Relaxed structures from a DFT study of Ce on Al's site in InAl7N8 (Cm)

They can include metastable forms and reference structures, such as a clean host or a free molecule. Learned potentials proposed many of the starting structures, and made any amorphous part.

A periodic cell (Al55CeIn8N64, atomic moments summing to 0.9 μB), relaxed in r2SCAN with forces of up to 0.13 eV/Å left:
128
Lattice="-10.1702 -6.3149 -0.003 10.1702 -6.3149 0.003 0.0301 -6.3149 10.9582" pbc="T T T"
Al -0.024 -9.478 0.039
N 1.92 -9.481 0.022
In -10.15 -6.316 0.001
N -8.037 -6.315 0.005
Al -5.085 -6.314 0.027
N -3.142 -6.314 0.023
Al 5.045 -6.315 0.038
N 7.012 -6.315 0.039
Al -0.023 -3.153 0.038
N 1.921 -3.151 0.022
Al -2.545 -10.985 0.892
Al 2.585 -11.047 0.94
Al 7.627 -7.96 0.896
Al -7.585 -7.899 0.937
Al 2.52 -7.895 0.94
Al 2.52 -4.737 0.94
N -0.661 -10.95 1.035
N -0.655 -8.013 1.024
Al -2.538 -7.884 0.955
N -5.714 -7.782 1.001
N 4.38 -7.785 0.983
N -5.714 -4.847 1.001
N 4.38 -4.845 0.982
Al -2.537 -4.745 0.956
N -0.654 -4.618 1.023
N -0.659 -1.682 1.034
N -3.31 -10.776 2.582
N 6.861 -8.168 2.586
Al 0.102 -11.002 2.744
N 1.978 -10.997 2.736
Al -10.068 -7.945 2.74
N -8.191 -7.949 2.732
Al 5.021 -7.947 2.713
Al 5.019 -4.682 2.712
Al -5.101 -7.86 2.758
Al 0.002 -7.909 2.763
N 1.921 -7.907 2.77
N -3.18 -7.819 2.761
Al -5.101 -4.768 2.758
N -3.179 -4.808 2.761
Al 0.003 -4.722 2.763
N 1.922 -4.724 2.769
N -0.706 -9.487 3.519
N -5.82 -6.315 3.521
N 4.449 -6.314 3.502
N -0.704 -3.145 3.518
Ce -2.491 -12.63 3.616
Al 7.562 -9.553 3.626
Al -2.61 -9.389 3.621
Al 2.518 -6.315 3.648
N -0.174 -12.631 3.695
Al 2.438 -12.63 3.658
Al -7.565 -9.475 3.665
Al 2.605 -9.47 3.668
N 4.497 -9.494 3.687
N -5.672 -9.45 3.684
Al -2.485 -6.314 3.662
N -0.561 -6.315 3.671
In 0.015 -15.781 5.48
N -8.044 -9.465 5.49
Al -5.082 -9.474 5.516
N -3.123 -9.479 5.498
In 0.016 -9.477 5.48
N 2.126 -9.48 5.493
Al 5.087 -9.47 5.52
N 7.045 -9.466 5.502
In -5.074 -6.314 5.465
N -2.953 -6.315 5.488
Al 0.007 -6.314 5.516
N 1.966 -6.314 5.503
In 5.047 -6.315 5.518
Al 0.113 -12.63 5.572
N 2.027 -12.63 5.56
N -3.051 -12.628 5.777
Al 7.653 -11.059 6.438
Al -7.613 -11.038 6.44
Al -2.516 -7.885 6.435
Al 2.557 -7.906 6.443
Al -2.519 -14.227 6.51
Al 2.6 -14.22 6.454
N -0.631 -14.088 6.5
N -0.632 -11.17 6.499
Al -2.519 -11.032 6.513
Al 2.599 -11.039 6.455
N -5.742 -10.917 6.506
N 4.471 -10.933 6.503
N -5.698 -8.011 6.499
N 4.426 -8.027 6.51
N -0.635 -7.777 6.495
N -0.635 -4.851 6.495
Al 0.022 -14.192 8.243
N -8.245 -11.072 8.245
Al 0.021 -11.067 8.243
Al -5.075 -11.025 8.242
Al 5.103 -11.032 8.244
N 7.02 -11.035 8.247
Al -5.067 -7.912 8.241
N -3.151 -7.91 8.243
Al 0.014 -7.872 8.238
N 1.925 -7.873 8.248
Al 5.095 -7.919 8.245
Al 0.014 -4.757 8.238
N -3.164 -14.248 8.285
N 1.932 -14.193 8.25
N 1.932 -11.067 8.25
N -3.164 -11.011 8.286
N -0.693 -12.629 8.996
N -5.78 -9.469 9.005
N 4.391 -9.476 9.008
N -0.688 -6.314 9.01
Al -2.461 -15.788 9.122
N -0.543 -15.792 9.143
Al 2.506 -15.788 9.136
Al -7.552 -12.63 9.13
N -5.631 -12.629 9.138
Al -2.583 -12.63 9.134
Al 2.611 -12.63 9.136
N 4.534 -12.63 9.143
Al 7.594 -12.63 9.135
Al -2.461 -9.471 9.123
N -0.543 -9.468 9.142
Al 2.506 -9.472 9.136
N -2.923 -15.748 10.918
N -2.922 -9.51 10.918
In -5.03 -15.794 10.95
In 0.016 -12.631 10.956
N 2.121 -12.631 10.958
In -5.029 -9.466 10.951

A periodic cell (Al27CeIn4N32, charge +1), relaxed in HSE06:
64
Lattice="-5.0701 6.3149 5.4776 5.0701 6.3149 -5.4776 -5.1002 6.3149 -5.4806" pbc="T T T"
Al 0.058 11.001 -8.221
N -0.746 9.499 -7.437
Al -2.638 9.389 -7.32
Ce -2.565 12.63 -7.34
N -0.35 12.63 -7.273
Al -2.638 15.872 -7.32
N -3.174 9.488 -5.462
In -0.01 9.488 -5.491
N 2.092 9.521 -5.504
N -3.174 15.773 -5.462
Al -0.041 6.315 -5.444
N 1.917 6.315 -5.422
Al -5.125 9.47 -5.441
Al -5.125 15.791 -5.441
N -3.06 12.63 -5.25
Al -2.55 7.891 -4.56
Al 2.528 7.96 -4.599
N -0.69 7.795 -4.51
N -5.761 7.993 -4.452
N -0.67 11.168 -4.466
N -5.761 17.267 -4.452
N -5.756 10.919 -4.448
Al -2.555 11.02 -4.439
Al -2.555 14.241 -4.439
N -5.757 14.342 -4.448
N 1.791 4.529 -2.852
N 1.791 8.102 -2.852
Al -0.096 4.684 -2.768
Al -0.096 7.946 -2.768
N -3.122 4.709 -2.741
Al -5.012 7.945 -2.743
N -3.122 7.921 -2.742
Al -5.112 11.028 -2.706
N -3.203 11.017 -2.663
Al -0.026 11.085 -2.714
Al -5.112 14.233 -2.706
N -3.203 14.244 -2.663
N -0.623 6.315 -1.971
N -5.816 9.446 -1.959
N -0.742 12.63 -1.95
N -0.598 3.129 -1.803
Al -2.496 3.161 -1.823
Al -2.59 6.315 -1.838
Al -2.496 9.47 -1.822
N -0.598 9.502 -1.803
Al -7.588 12.63 -1.825
N -5.668 12.63 -1.815
Al -2.624 12.63 -1.81
N -3.081 6.315 0.038
In -0.075 6.315 0.048
N -2.978 9.424 -0.026
In -5.08 9.457 -0.013
N -8.074 12.63 -0.005
In -0.006 12.63 -0.009
Al -5.007 6.315 0.089
Al -2.542 10.986 0.879
Al -7.62 11.054 0.918
Al -2.527 4.734 0.969
N -5.74 7.778 1.012
Al -2.527 7.897 0.969
N -5.76 11.151 0.968
N -3.183 4.798 2.761
N -3.183 7.833 2.761
Al -5.096 7.861 2.763

A periodic cell (Al27CeIn4N32, net moment 1 μB), relaxed in HSE06 with forces of up to 0.24 eV/Å left:
64
Lattice="-5.0701 6.3149 5.4776 5.0701 6.3149 -5.4776 -5.1002 6.3149 -5.4806" pbc="T T T"
Al 0.071 11.004 -8.204
N -0.749 9.501 -7.425
Al -2.651 9.396 -7.324
Ce -2.524 12.631 -7.345
N -0.213 12.631 -7.262
Al -2.651 15.864 -7.324
N -3.02 6.316 -5.469
In 5.045 6.315 -5.469
N -3.178 9.492 -5.455
In -0.012 9.487 -5.479
N 2.091 9.529 -5.499
N -3.178 15.769 -5.455
Al -0.042 6.315 -5.435
N 1.91 6.316 -5.416
Al -5.129 9.471 -5.428
Al -5.129 15.79 -5.428
N -3.092 12.63 -5.164
Al -2.556 7.897 -4.556
Al 2.514 7.965 -4.571
N -0.703 7.792 -4.51
N -0.673 11.169 -4.455
N -5.765 7.998 -4.435
N -5.762 10.917 -4.434
Al -2.568 11.033 -4.42
Al -2.568 14.227 -4.42
N -5.762 14.344 -4.434
N -5.765 17.263 -4.434
N 1.753 4.469 -2.877
N 1.753 8.163 -2.877
Al -0.096 4.685 -2.763
Al -0.096 7.946 -2.763
N -3.11 4.691 -2.743
Al -4.998 7.943 -2.727
N -3.109 7.94 -2.744
Al -5.114 11.026 -2.696
Al -0.029 11.082 -2.704
Al -5.114 14.235 -2.696
N -3.209 11.012 -2.635
N -3.209 14.249 -2.635
N -0.655 6.315 -1.964
N -5.819 9.445 -1.948
N -0.747 12.63 -1.941
N -0.604 3.124 -1.786
Al -2.494 3.16 -1.811
Al -2.633 6.315 -1.827
Al -2.495 9.471 -1.811
N -0.604 9.507 -1.786
Al -7.594 12.63 -1.808
N -5.673 12.63 -1.805
Al -2.631 12.63 -1.798
In -0.079 6.316 0.05
N -2.979 9.417 -0.022
In -5.082 9.459 -0.001
Al -4.994 6.315 0.095
N -3.07 6.315 0.07
Al -7.626 11.049 0.921
Al -2.557 10.981 0.906
Al -2.526 4.733 0.986
N -5.743 7.776 1.023
Al -2.526 7.898 0.986
N -5.773 11.154 0.967
N -3.187 4.81 2.778
N -3.187 7.821 2.778
Al -5.099 7.863 2.774

A periodic cell (Al27CeIn4N32, charge -3, net moment 2 μB), relaxed in HSE06:
64
Lattice="-5.0701 6.3149 5.4776 5.0701 6.3149 -5.4776 -5.1002 6.3149 -5.4806" pbc="T T T"
In -0.041 12.629 -10.94
Al -0.008 10.975 -8.234
N -0.754 9.471 -7.42
Al -2.647 9.415 -7.335
Ce -2.652 12.63 -7.304
N -0.197 12.631 -7.29
Al -2.646 15.845 -7.338
N -3.129 9.477 -5.451
In 0.03 9.455 -5.482
Al -5.088 9.603 -5.469
N 2.118 9.556 -5.529
Al -5.088 15.652 -5.47
N -3.127 15.783 -5.453
N -3.008 6.315 -5.449
Al -0.018 6.315 -5.401
N 1.945 6.315 -5.445
Al -0.061 12.629 -5.36
N -2.692 12.627 -5.088
Al 2.549 7.993 -4.608
N -0.668 7.797 -4.497
Al -2.525 7.886 -4.519
N -5.74 8.049 -4.504
N -5.742 17.212 -4.502
N -5.777 11.003 -4.431
Al -2.49 11.004 -4.412
N -0.589 11.091 -4.408
N -5.792 14.273 -4.413
Al -2.493 14.253 -4.414
N 1.765 4.416 -2.966
N 1.769 8.213 -2.968
N -3.223 4.619 -2.777
Al -5.076 7.97 -2.758
N -3.22 8.008 -2.776
Al -0.093 4.76 -2.67
Al -0.087 7.863 -2.654
Al -5.116 11.055 -2.723
Al 0.009 11.058 -2.68
Al -5.119 14.211 -2.715
N -3.208 11.016 -2.641
N -3.209 14.244 -2.641
N -1.08 6.306 -2.227
N -5.823 9.479 -1.953
Al -2.869 6.313 -1.867
N -0.72 12.63 -1.946
N -0.622 3.118 -1.801
Al -2.503 3.172 -1.835
Al -2.503 9.459 -1.834
N -0.624 9.514 -1.802
Al -7.569 12.63 -1.781
N -5.655 12.631 -1.77
Al -2.611 12.63 -1.833
In 0.045 6.336 -0.227
N -2.958 9.39 -0.052
In -5.045 9.487 -0.014
N -3.18 6.316 0.082
Al -2.523 10.952 0.871
Al -2.529 4.777 0.971
Al -2.537 7.858 0.976
Al -7.597 11.059 0.957
N -5.74 11.144 0.973
N -5.661 7.854 1.068
N -3.163 4.822 2.806
N -3.168 7.809 2.81
Al -5.063 7.887 2.797

A periodic cell (Al27CeIn4N32, charge -2, net moment 1 μB), relaxed in HSE06:
64
Lattice="-5.0701 6.3149 5.4776 5.0701 6.3149 -5.4776 -5.1002 6.3149 -5.4806" pbc="T T T"
In -0.048 12.645 -10.935
Al 0.034 10.978 -8.23
N -0.757 9.468 -7.464
Al -2.656 9.412 -7.33
Ce -2.58 12.587 -7.289
N -0.181 12.618 -7.263
Al -2.66 15.845 -7.302
In -0.004 9.496 -5.52
N 2.089 9.538 -5.485
N -3.014 6.316 -5.447
Al -0.032 6.318 -5.41
N 1.928 6.317 -5.422
N -3.146 9.485 -5.447
Al -5.106 9.565 -5.446
Al -5.113 15.726 -5.439
N -3.16 15.783 -5.436
N -2.847 12.67 -5.07
Al 2.511 7.976 -4.556
N -0.687 7.824 -4.544
Al -2.547 7.898 -4.531
N -5.771 8.032 -4.464
N -5.716 14.231 -4.494
N -5.75 17.236 -4.478
N -5.8 10.939 -4.378
Al -2.524 11.038 -4.408
N -0.625 11.129 -4.417
Al -2.504 14.266 -4.385
N 1.768 4.444 -2.936
N 1.73 8.148 -2.865
N -3.179 4.64 -2.752
Al -0.147 7.917 -2.756
N -3.214 8.013 -2.77
Al -5.068 7.967 -2.736
Al -5.121 11.03 -2.683
Al -0.009 11.071 -2.679
Al -5.108 14.196 -2.739
Al -0.089 4.787 -2.629
N -3.208 11.018 -2.622
N -3.208 14.254 -2.615
N -1.016 6.393 -2.166
Al -2.828 6.335 -1.854
N -5.835 9.454 -1.907
N -0.727 12.636 -1.935
N -0.623 3.116 -1.783
Al -2.5 3.167 -1.798
Al -2.504 9.463 -1.819
N -0.612 9.508 -1.789
Al -7.578 12.626 -1.783
N -5.664 12.626 -1.779
Al -2.617 12.638 -1.809
In 0.044 6.182 -0.163
N -2.945 9.392 -0.03
In -5.04 9.492 0.03
Al -5.058 6.324 0.13
N -3.139 6.308 0.092
Al -2.535 10.965 0.885
Al -2.54 4.756 1.001
Al -2.491 7.85 0.967
Al -7.599 11.06 0.961
N -5.744 11.161 1.004
N -5.676 7.834 1.067
N -3.182 4.806 2.816
N -3.153 7.811 2.791
Al -5.064 7.887 2.798

A periodic cell (Al27CeIn4N32, charge -1), relaxed in HSE06:
64
Lattice="-5.0701 6.3149 5.4776 5.0701 6.3149 -5.4776 -5.1002 6.3149 -5.4806" pbc="T T T"
Al 0.032 11 -8.212
N -0.746 9.481 -7.433
Al -2.648 9.424 -7.312
Ce -2.548 12.63 -7.294
Al -2.648 15.837 -7.312
N -0.234 12.63 -7.25
N -3.017 6.315 -5.464
N 1.905 6.315 -5.453
In 5.048 6.315 -5.459
In -0.002 9.481 -5.484
N 2.1 9.518 -5.486
Al -0.042 6.315 -5.44
Al -5.118 9.498 -5.439
N -3.169 9.472 -5.445
Al -5.118 15.763 -5.439
N -3.169 15.789 -5.445
N -3.012 12.63 -5.133
Al 2.527 7.937 -4.558
N -0.701 7.793 -4.511
Al -2.558 7.89 -4.541
N -5.749 8.02 -4.462
N -5.752 10.952 -4.453
N -5.752 14.308 -4.453
N -5.749 17.241 -4.462
Al -2.538 11.018 -4.431
N -0.642 11.146 -4.428
Al -2.538 14.243 -4.431
N 1.744 4.494 -2.872
N 1.744 8.138 -2.872
N -3.153 4.676 -2.741
Al -0.113 4.713 -2.745
Al -5.038 7.946 -2.735
Al -0.113 7.918 -2.745
N -3.153 7.955 -2.741
Al -5.108 11.037 -2.715
Al -0.011 11.071 -2.687
Al -5.108 14.224 -2.715
N -3.2 11.009 -2.647
N -3.2 14.252 -2.647
N -0.806 6.316 -2.011
N -5.816 9.465 -1.955
N -0.732 12.63 -1.938
N -0.612 3.131 -1.788
Al -2.503 3.161 -1.805
Al -2.715 6.316 -1.825
Al -2.503 9.47 -1.805
N -0.612 9.5 -1.788
Al -7.587 12.63 -1.802
N -5.671 12.63 -1.809
Al -2.622 12.63 -1.819
In -0.01 6.316 -0.047
N -2.97 9.428 -0.008
In -5.072 9.465 -0.006
Al -5.024 6.316 0.116
N -3.103 6.315 0.085
Al -2.543 11.009 0.92
Al -7.628 11.056 0.937
Al -2.52 4.741 0.985
N -5.712 7.8 1.049
Al -2.52 7.89 0.985
N -5.771 11.153 0.967
N -3.171 4.799 2.79
N -3.17 7.832 2.79
Al -5.081 7.875 2.79

A periodic cell (Al27CeIn4N32, charge -1, net moment 2 μB), relaxed in HSE06 with forces of up to 0.14 eV/Å left:
64
Lattice="-5.0701 6.3149 5.4776 5.0701 6.3149 -5.4776 -5.1002 6.3149 -5.4806" pbc="T T T"
Al 0.037 11.003 -8.212
N -0.756 9.492 -7.431
Al -2.656 9.404 -7.323
Ce -2.587 12.635 -7.295
N -0.227 12.631 -7.254
Al -2.653 15.848 -7.319
N -3.018 6.315 -5.462
In 5.046 6.317 -5.466
In 0 9.482 -5.487
N 2.101 9.537 -5.495
Al -0.038 6.315 -5.428
N 1.918 6.316 -5.423
Al -5.117 9.509 -5.437
N -3.164 9.487 -5.45
Al -5.119 15.754 -5.437
N -3.168 15.775 -5.448
N -2.989 12.632 -5.072
Al 2.523 7.968 -4.569
N -0.699 7.798 -4.517
Al -2.554 7.895 -4.546
N -5.756 8.016 -4.459
N -5.756 17.247 -4.459
N -5.754 10.955 -4.443
Al -2.537 11.023 -4.403
N -0.641 11.146 -4.436
Al -2.533 14.24 -4.406
N -5.753 14.303 -4.446
N 1.749 4.465 -2.891
N 1.744 8.166 -2.891
N -3.154 7.96 -2.751
N -3.152 4.672 -2.749
Al -0.107 4.709 -2.74
Al -5.035 7.944 -2.733
Al -0.111 7.924 -2.746
Al -5.112 11.035 -2.708
Al -0.013 11.074 -2.692
Al -5.112 14.227 -2.71
N -3.207 11.005 -2.623
N -3.207 14.257 -2.626
N -0.821 6.318 -2.05
N -5.824 9.456 -1.952
N -0.736 12.63 -1.941
N -0.612 3.124 -1.789
Al -2.5 3.166 -1.807
Al -2.715 6.317 -1.837
Al -2.501 9.464 -1.807
N -0.612 9.506 -1.789
Al -7.583 12.627 -1.799
N -5.665 12.631 -1.798
Al -2.625 12.632 -1.807
In 0.011 6.311 -0.058
N -2.97 9.408 -0.018
In -5.071 9.464 -0.008
Al -5.022 6.316 0.107
N -3.102 6.314 0.077
Al -2.547 10.977 0.905
Al -7.623 11.05 0.933
Al -2.516 4.751 0.984
N -5.708 7.8 1.043
Al -2.515 7.878 0.982
N -5.767 11.148 0.966
N -3.174 4.807 2.789
N -3.173 7.817 2.787
Al -5.082 7.871 2.787

A periodic cell (Al27CeIn4N32, charge +1), relaxed in DD-RSH-CAM:
64
Lattice="-5.0701 6.3149 5.4776 5.0701 6.3149 -5.4776 -5.1002 6.3149 -5.4806" pbc="T T T"
Al 0.058 10.998 -8.223
N -0.745 9.498 -7.439
Al -2.636 9.388 -7.322
Ce -2.563 12.631 -7.337
N -0.356 12.63 -7.275
Al -2.636 15.873 -7.322
N -3.171 9.487 -5.462
In -0.013 9.488 -5.49
N 2.093 9.521 -5.504
N -3.172 15.773 -5.462
Al -0.043 6.315 -5.443
N 1.918 6.315 -5.422
Al -5.125 9.471 -5.441
Al -5.126 15.79 -5.441
N -3.061 12.63 -5.253
Al -2.548 7.889 -4.558
Al 2.53 7.962 -4.598
N -0.69 7.793 -4.507
N -5.761 7.997 -4.453
N -0.67 11.17 -4.465
N -5.761 17.264 -4.453
N -5.758 10.917 -4.446
Al -2.554 11.023 -4.439
Al -2.554 14.238 -4.439
N -5.758 14.344 -4.446
N 1.794 4.533 -2.849
Al -0.095 4.686 -2.768
Al -0.095 7.945 -2.768
N 1.794 8.098 -2.849
N -3.124 4.709 -2.741
Al -5.013 7.948 -2.746
N -3.124 7.922 -2.741
Al -5.111 11.028 -2.708
N -3.202 11.018 -2.663
Al -0.027 11.085 -2.715
Al -5.112 14.233 -2.707
N -3.203 14.243 -2.664
N -0.624 6.315 -1.972
N -5.815 9.448 -1.962
N -0.74 12.63 -1.952
N -0.599 3.13 -1.804
Al -2.497 3.161 -1.822
Al -2.59 6.315 -1.839
Al -2.497 9.47 -1.822
N -0.599 9.5 -1.804
Al -7.589 12.63 -1.825
N -5.669 12.63 -1.816
Al -2.622 12.63 -1.811
N -3.081 6.315 0.038
N -2.978 9.425 -0.026
In -5.083 9.458 -0.013
N -8.072 12.63 -0.004
In -0.007 12.63 -0.008
Al -5.007 6.316 0.09
In -0.082 6.315 0.051
Al -2.54 10.983 0.879
Al -7.618 11.056 0.919
Al -2.526 4.732 0.968
N -5.74 7.776 1.013
Al -2.526 7.898 0.968
N -5.76 11.153 0.971
N -3.183 4.798 2.761
N -3.183 7.833 2.761
Al -5.097 7.86 2.763

A periodic cell (Al27CeIn4N32, net moment 1 μB), relaxed in DD-RSH-CAM with forces of up to 0.20 eV/Å left:
64
Lattice="-5.0701 6.3149 5.4776 5.0701 6.3149 -5.4776 -5.1002 6.3149 -5.4806" pbc="T T T"
Al 0.071 11.006 -8.205
N -0.751 9.503 -7.43
Al -2.653 9.398 -7.328
Ce -2.529 12.631 -7.335
N -0.207 12.631 -7.252
Al -2.653 15.863 -7.328
N -3.017 6.316 -5.47
In 5.046 6.315 -5.468
N -3.177 9.492 -5.455
In -0.016 9.49 -5.479
N 2.089 9.537 -5.505
N -3.177 15.769 -5.455
Al -0.043 6.315 -5.433
N 1.914 6.316 -5.409
Al -5.13 9.472 -5.427
Al -5.13 15.789 -5.426
N -3.088 12.63 -5.147
Al -2.555 7.895 -4.557
Al 2.513 7.98 -4.579
N -0.704 7.792 -4.511
N -5.767 7.999 -4.434
N -5.762 10.915 -4.433
Al -2.565 11.034 -4.414
N -0.67 11.171 -4.45
Al -2.566 14.227 -4.414
N -5.762 14.345 -4.433
N -5.768 17.262 -4.434
N 1.746 4.461 -2.89
N 1.746 8.171 -2.89
Al -0.1 4.682 -2.766
Al -0.099 7.949 -2.765
N -3.112 4.693 -2.745
Al -4.999 7.94 -2.727
N -3.111 7.938 -2.746
Al -5.115 11.024 -2.697
Al -0.028 11.084 -2.701
Al -5.115 14.237 -2.697
N -3.209 11.012 -2.631
N -3.209 14.249 -2.631
N -0.652 6.315 -1.969
N -5.821 9.443 -1.952
N -0.746 12.63 -1.94
N -0.607 3.123 -1.786
Al -2.495 3.163 -1.813
Al -2.629 6.315 -1.83
Al -2.495 9.468 -1.813
N -0.607 9.508 -1.786
Al -7.593 12.63 -1.809
N -5.673 12.63 -1.805
Al -2.629 12.63 -1.795
N -2.981 9.409 -0.028
In -5.086 9.456 -0.002
Al -4.986 6.315 0.103
N -3.063 6.315 0.069
In -0.074 6.316 0.051
Al -2.558 10.966 0.899
Al -7.625 11.051 0.921
Al -2.523 4.734 0.986
N -5.741 7.774 1.028
Al -2.523 7.897 0.986
N -5.774 11.155 0.967
N -3.185 4.81 2.778
N -3.185 7.821 2.778
Al -5.098 7.862 2.776

A periodic cell (Al27CeIn4N32, charge -2, net moment 1 μB), relaxed in DD-RSH-CAM:
64
Lattice="-5.0701 6.3149 5.4776 5.0701 6.3149 -5.4776 -5.1002 6.3149 -5.4806" pbc="T T T"
Al 0.04 10.982 -8.23
N -0.757 9.474 -7.468
Al -2.657 9.404 -7.339
Ce -2.592 12.579 -7.302
N -0.184 12.62 -7.26
Al -2.658 15.846 -7.302
In 5.048 6.334 -5.454
N -3.138 9.486 -5.451
In -0.009 9.498 -5.52
N 2.087 9.538 -5.486
Al -5.104 9.575 -5.452
N -3.015 6.316 -5.447
Al -0.035 6.318 -5.407
N 1.929 6.317 -5.422
Al -5.114 15.729 -5.439
N -3.161 15.783 -5.435
N -2.863 12.676 -5.063
Al 2.515 7.981 -4.555
N -0.689 7.824 -4.547
Al -2.546 7.898 -4.535
N -5.769 8.037 -4.462
N -5.714 14.233 -4.496
N -5.748 17.237 -4.475
N -5.808 10.928 -4.361
Al -2.526 11.047 -4.405
N -0.628 11.136 -4.421
Al -2.503 14.263 -4.382
N 1.769 4.429 -2.951
N 1.728 8.153 -2.867
Al -0.149 7.93 -2.767
N -3.211 8.01 -2.772
N -3.173 4.647 -2.749
Al -5.063 7.969 -2.736
Al -5.125 11.025 -2.675
Al -0.013 11.075 -2.682
Al -5.11 14.197 -2.741
Al -0.086 4.782 -2.616
N -3.21 11.018 -2.621
N -3.211 14.255 -2.615
N -0.994 6.408 -2.156
Al -2.808 6.34 -1.855
N -5.834 9.449 -1.901
N -0.73 12.634 -1.937
N -0.63 3.106 -1.787
Al -2.503 3.164 -1.797
Al -2.505 9.464 -1.821
N -0.614 9.512 -1.792
Al -7.581 12.624 -1.782
N -5.667 12.626 -1.777
Al -2.619 12.639 -1.809
In 0.043 6.16 -0.147
N -2.943 9.389 -0.035
In -5.042 9.494 0.039
Al -5.048 6.326 0.129
N -3.131 6.306 0.093
Al -2.532 10.957 0.878
Al -2.541 4.751 1.004
Al -2.486 7.85 0.963
Al -7.598 11.062 0.961
N -5.746 11.166 1.013
N -5.676 7.827 1.065
N -3.187 4.805 2.817
N -3.155 7.806 2.788
Al -5.068 7.882 2.794

A periodic cell (Al27CeIn4N32, charge -3, net moment 2 μB), relaxed in DD-RSH-CAM:
64
Lattice="-5.0701 6.3149 5.4776 5.0701 6.3149 -5.4776 -5.1002 6.3149 -5.4806" pbc="T T T"
In -0.044 12.628 -10.941
Al -0.003 10.977 -8.234
N -0.752 9.475 -7.421
Al -2.644 9.416 -7.337
Ce -2.669 12.63 -7.295
N -0.19 12.632 -7.287
Al -2.644 15.844 -7.34
N -3.128 9.476 -5.451
In 0.025 9.457 -5.481
Al -5.087 9.599 -5.469
N 2.117 9.559 -5.532
Al -5.087 15.655 -5.471
N -3.125 15.785 -5.452
N -3.007 6.315 -5.45
Al -0.02 6.315 -5.402
N 1.947 6.315 -5.445
Al -0.046 12.629 -5.361
N -2.721 12.625 -5.067
Al 2.551 8.001 -4.612
N -0.668 7.795 -4.497
Al -2.522 7.884 -4.521
N -5.74 8.049 -4.501
N -5.743 17.211 -4.499
N -5.777 10.996 -4.43
Al -2.489 11.007 -4.408
N -0.589 11.099 -4.41
Al -2.494 14.248 -4.411
N -5.794 14.283 -4.408
N 1.764 4.413 -2.972
N 1.771 8.216 -2.975
N -3.22 4.621 -2.779
Al -5.07 7.968 -2.758
N -3.215 8.006 -2.777
Al -0.095 4.751 -2.679
Al -0.086 7.868 -2.657
Al -5.117 11.053 -2.724
Al 0.007 11.06 -2.683
Al -5.119 14.215 -2.713
N -3.209 11.015 -2.639
N -3.209 14.245 -2.638
N -1.066 6.303 -2.223
N -5.82 9.476 -1.958
Al -2.858 6.312 -1.871
N -0.72 12.63 -1.948
N -0.625 3.115 -1.803
Al -2.505 3.172 -1.836
Al -2.504 9.459 -1.835
N -0.626 9.517 -1.803
Al -7.572 12.63 -1.782
N -5.658 12.631 -1.772
Al -2.609 12.629 -1.834
In 0.029 6.342 -0.206
N -2.96 9.388 -0.055
In -5.051 9.483 -0.016
N -3.17 6.317 0.084
Al -2.522 10.944 0.867
Al -2.526 4.775 0.971
Al -2.536 7.861 0.977
Al -7.595 11.06 0.955
N -5.741 11.145 0.969
N -5.663 7.845 1.066
N -3.164 4.821 2.805
N -3.17 7.811 2.81
Al -5.066 7.884 2.794

A periodic cell (Al27CeIn4N32, charge -1), relaxed in DD-RSH-CAM with forces of up to 0.24 eV/Å left:
64
Lattice="-5.0701 6.3149 5.4776 5.0701 6.3149 -5.4776 -5.1002 6.3149 -5.4806" pbc="T T T"
Al 0.019 11 -8.215
N -0.749 9.479 -7.435
Al -2.649 9.418 -7.312
Ce -2.569 12.63 -7.293
Al -2.649 15.843 -7.312
N -0.277 12.63 -7.243
N -3.013 6.315 -5.463
N 1.904 6.315 -5.454
In 5.048 6.315 -5.456
In -0.004 9.479 -5.485
N 2.103 9.516 -5.483
Al -0.046 6.315 -5.437
Al -5.114 9.508 -5.441
N -3.162 9.472 -5.443
Al -5.113 15.753 -5.441
N -3.162 15.789 -5.443
N -2.969 12.63 -5.14
Al 2.536 7.936 -4.56
N -0.699 7.792 -4.505
Al -2.556 7.887 -4.536
N -5.743 8.029 -4.468
N -5.751 10.958 -4.454
N -5.751 14.303 -4.454
N -5.743 17.232 -4.468
Al -2.527 11.017 -4.425
N -0.635 11.144 -4.426
Al -2.527 14.244 -4.425
N 1.752 4.505 -2.866
N 1.751 8.127 -2.866
N -3.167 4.677 -2.737
Al -0.116 4.715 -2.739
Al -5.051 7.946 -2.737
Al -0.116 7.916 -2.74
N -3.167 7.954 -2.737
Al -5.109 11.038 -2.718
Al -0.012 11.073 -2.686
Al -5.109 14.223 -2.717
N -3.201 11.01 -2.647
N -3.201 14.251 -2.647
N -0.82 6.316 -2.026
N -5.819 9.467 -1.957
N -0.731 12.63 -1.938
N -0.615 3.13 -1.791
Al -2.506 3.162 -1.803
Al -2.715 6.316 -1.829
Al -2.506 9.47 -1.803
N -0.615 9.501 -1.79
Al -7.588 12.63 -1.802
N -5.672 12.63 -1.808
Al -2.62 12.63 -1.818
In 0.003 6.316 -0.058
N -2.967 9.43 -0.005
In -5.073 9.467 -0.007
Al -5.028 6.316 0.12
N -3.11 6.315 0.08
Al -2.534 11.01 0.918
Al -7.626 11.059 0.942
Al -2.517 4.743 0.98
Al -2.516 7.888 0.98
N -5.769 11.154 0.973
N -5.705 7.802 1.052
N -3.171 4.799 2.786
N -3.171 7.832 2.786
Al -5.082 7.873 2.791
